Calculated properties

HSE06 gives Si dopant on the interfacial In site of the TiN(001)/InP(001) contact (1.43×10¹⁴ per cm²) (remark: the Fermi level reaches a band edge; a coarse k-mesh; an idealized interface; the same calculation in r2SCAN failed its lab check on Si and Ge) a shift of the electron barrier (doped less clean) of -0.50 eV.

r²SCAN predicts that In-doped MoSi₂(001)/Si(110) interface (In on Si site) (0.8×10¹⁴ per cm²) (remark: an idealized interface; this method failed its lab check) has a shift of the electron barrier (doped less clean) of 0.02 eV.

r²SCAN gives Zr in place of Co at the interface of CoSi2(111) on Si(111), type B (1.95×10¹⁴ per cm²) (remark: another sort of site lies lower; a lone dopant may differ; an idealized interface; this method failed its lab check) a shift of the electron barrier (doped less clean) of 0.02 eV.

r²SCAN gives C49-TiSi₂(010)/Si₀.₅Ge₀.₅(001) contact with Pt replacing Ti at the interface (0.81×10¹⁴ per cm²) (remark: another sort of site lies lower; the Fermi level reaches a band edge; an idealized interface; this method failed its lab check) a shift of the electron barrier (doped less clean) of 0.10 eV.

r²SCAN predicts that Sb in place of Si at the interface of MoSi2(110) on Si(001) (1.12×10¹⁴ per cm²) (remark: an idealized interface; this method failed its lab check) has a shift of the electron barrier (doped less clean) of -0.11 eV.

r²SCAN gives Ge in place of Si at the interface of NiSi(001) on Si(001) (0.56×10¹⁴ per cm²) (remark: an idealized interface; this method failed its lab check) a shift of the electron barrier (doped less clean) of -0.01 eV.

r²SCAN predicts that Zr_Ni substitutional defect at the interface between NiGe(010) and Ge(001) (1.55×10¹⁴ per cm²) (remark: another sort of site lies lower; the Fermi level reaches a band edge; a lone dopant may differ; an idealized interface; this method failed its lab check) has a shift of the electron barrier (doped less clean) of 0.01 eV.

r²SCAN gives In substituting for Si at the C54-TiSi₂(010)/Si(001) interface (0.67×10¹⁴ per cm²) (remark: an idealized interface; this method failed its lab check) a shift of the electron barrier (doped less clean) of 0.01 eV.

r²SCAN predicts that F_i at the NiGe(212)/Ge(001) interface (0.78×10¹⁴ per cm²) (remark: another sort of site lies lower; the Fermi level reaches a band edge; an idealized interface; this method failed its lab check) has a shift of the electron barrier (doped less clean) of 0.02 eV.

r²SCAN gives Sb-doped PtGe₂(100)/Ge(001) interface (Sb on Ge site) (0.78×10¹⁴ per cm²) (remark: the Fermi level reaches a band edge; an idealized interface; this method failed its lab check) a shift of the electron barrier (doped less clean) of -0.01 eV.

HSE06 gives C-doped ScSi(010)/Si(001) interface (C on Si site) (1.69×10¹⁴ per cm²) (remark: another sort of site lies lower; the Fermi level reaches a band edge; a lone dopant may differ; an idealized interface; the same calculation in r2SCAN failed its lab check) a shift of the electron barrier (doped less clean) of 0.32 eV.

HSE06 gives N-doped TiSi(010)/Si(110) interface (N on Si site) (1.59×10¹⁴ per cm²) (remark: another sort of site lies lower; a nearly equal site gives another shift; an idealized interface; the same calculation in r2SCAN failed its lab check) a shift of the electron barrier (doped less clean) of 0.43 eV.